{"formula": "GaAlNP", "sg": "R3m", "case": "neutral antisite P on the Al sublattice (P_Al), 28 atoms per supercell, pure elements as reference", "xc": "PET-OMat-S (machine-learned potential)", "ΔE_f [eV]": 1.33}
{"formula": "antimony selenide", "case": "neutral Se-site vacancy (V_Se) (3-fold site) in a sheet, 35-atom host supercell, Se-rich regime", "xc": "SevenNet-l3i5 (machine-learned potential)", "ΔE_f [eV]": 0.78}
{"formula": "Mg2Zn3S4Se", "sg": "Cm", "case": "neutral Mg-site vacancy (V_Mg) (next to 3 S and 1 Se), 30 atoms per supercell, pure elements as reference", "xc": "GGA-PBEsol", "ΔE_f [eV]": 5.43}
{"formula": "Sc2MnGeTe5", "sg": "P3m1", "case": "neutral Mn-site vacancy (V_Mn), 36 atoms per supercell, pure elements as reference", "xc": "SevenNet-l3i5 (machine-learned potential)", "remark": "doubtful: it includes the strain energy of another functional's geometry", "ΔE_f [eV]": -0.51}
{"formula": "Ge11Si", "sg": "P1", "case": "neutral Ge vacancy (site 3 of 11), 24-atom cell, Si-rich", "xc": "optB88-vdW", "ΔE_f [eV]": 2.45}
{"formula": "BiSc3Se2Te3S", "case": "neutral Te-site vacancy (V_Te) (next to 3 Sc) in a sheet, 20 atoms per supercell, pure elements as reference", "xc": "LDA", "remark": "doubtful: it includes the strain energy of another functional's geometry", "ΔE_f [eV]": 2.73}
{"formula": "Hf2V2GeSi", "sg": "P4mm", "case": "neutral Hf-site vacancy (v_Hf) (13-fold site), 24 atoms per supercell, pure elements as reference", "xc": "LDA", "remark": "doubtful: it includes the strain energy of another functional's geometry", "ΔE_f [eV]": 4.96}
{"formula": "Ge2SbAsTe5", "sg": "P3m1", "case": "neutral Te-site vacancy (V_Te) (next to 3 As and 3 Ge), 36 atoms per supercell, pure elements as reference", "xc": "MACE-MPA-0 (machine-learned potential)", "remark": "doubtful: it includes the strain energy of another functional's geometry", "ΔE_f [eV]": 1.59}
{"formula": "HfZr2CN2", "sg": "P-3m1", "case": "neutral C vacancy, 24-atom cell, from the pure elements", "xc": "PET-OMat-S (machine-learned potential)", "ΔE_f [eV]": 1.81}
{"formula": "WMoSSe3", "sg": "P3m1", "case": "neutral antisite Mo on the W sublattice (Mo_W), 24 atoms per supercell, pure elements as reference", "xc": "PBE+D3(BJ)", "ΔE_f [eV]": -0.39}
{"formula": "silver", "sg": "Fm-3m", "case": "neutral monovacancy (V_Ag), 27 atoms per supercell, pure elements as reference", "xc": "r²SCAN", "remark": "doubtful", "ΔE_f [eV]": 0.72, "experiment": "Ag (Fm-3m): vacancy formation energy 1.1 eV (average of experimental values)"}
{"formula": "α-quartz silica", "case": "neutral Li interstitial (Li_i), 27-atom host supercell, Si-rich regime", "xc": "MS2", "remark": "doubtful: it includes the strain energy of another functional's geometry", "ΔE_f [eV]": 1.47}